Pd3 Si4 Y2 Zn1 (P-4m2, #115)
functional: MACE-MPA-0 (machine-learned potential)
bulk modulus: 120 GPa

IrPt2AgO6 (R3)
functional: SevenNet-0 (machine-learned potential)
shear modulus (Hill average): 27.03 GPa
Young's modulus (Hill average): 75.61 GPa
elastic constant C11: 186.0 GPa
elastic constant C12: 139.5 GPa
elastic constant C13: 96.00 GPa
elastic constant C33: 131.3 GPa

ordered HfS₁.₅Te₀.₅ (P3m1, #156)
functional: rVV10
energy of formation: -1.45 eV/atom

Cu6 O8 Sn1 (Fm-3m, #225)
functional: PBEsol
remark: without LO-TO splitting
top optical phonon: 579 cm-1

CH3SiNO (Pnma), +2% biaxial strain in the (001) plane
functional: r²SCAN+D3(BJ)
calculated smallest direct gap: 6.290 eV

Al4 Co1 Cu1 (C2/m, #12)
functional: MACE-MPA-0 (machine-learned potential)
shear modulus (Hill average): 39.95 GPa
Young's modulus (Hill average): 108.3 GPa
Poisson's ratio (Hill average): 0.355
longitudinal speed of sound in a polycrystal: 6.143 km/s
transverse speed of sound in a polycrystal: 2.910 km/s
elastic Debye temperature: 409.2 K

C2 Hf1 Si1 Ti3 (Cmcm, #63)
functional: MACE-MPA-0 (machine-learned potential)
lowest optical phonon at the zone centre (negative if imaginary): 47.62 cm⁻¹

Ag1 Ba1 Sc1 Se3 (P2₁/m, #11), +1.6% biaxial strain in the (001) plane, other dimensions held
functional: PBEsol
hole mass (harmonic mean over directions): 0.440 m_e
energy relative to the unstrained cell: 4.008 meV/atom
mean in-plane stress, positive in tension: 1.635 GPa